Simulation summary

According to r2SCAN, O vacancy with 2 added F atoms near the amorphous HfO$_2$/amorphous In$_3$GaZn$_2$O$_8$ interface (at a depth of 2.9 Å in amorphous In$_3$GaZn$_2$O$_8$ from interface 1) (remark: one site in one model; includes a wider rearrangement of the stack; a lower structure may be missing; not checked against measurements) has a binding energy, positive = bound, referenced to 2 separate F interstitial atoms 5.4 Å into the amorphous In$_3$GaZn$_2$O$_8$, at E$_F$ = E$_V$(a-In$_3$GaZn$_2$O$_8$) of 1.38 eV, a binding energy relative to 2 separated F interstitials 5.4 Å deep in amorphous In$_3$GaZn$_2$O$_8$ (positive for binding), with the Fermi level at the a-In$_3$GaZn$_2$O$_8$ midgap of 2.99 eV and a F binding energy, positive when bound, referenced to 2 separate F_i 5.4 Å into a-In$_3$GaZn$_2$O$_8$, E$_F$ at the CBM of a-In$_3$GaZn$_2$O$_8$ of 2.99 eV.